- ZrNiCuAl intermetallic (space group #216), under biaxial strain of +1.5% in the (001) plane, other dimensions fixed: GGA-PBEsol (remark: without LO-TO splitting) top zone-centre optical mode 271 cm^-1